Simulation summary

Calculations on W2TaB in Pmmn with DFT (r2SCAN) yield a net moment of 0.0 μB per atom.
Calculations on Mg2Be4CN2F2 in I4/mmm with DFT (r2SCAN) yield a net moment of 0.0 μB per atom.
With r²SCAN+rVV10, we obtain for ScMg2S3 in P-3m1 a net moment of 0.0 μB per atom.
Calculations on Ta2AgB3 in Pmmn with r²SCAN+rVV10 yield a net moment of 0.0 μB per atom.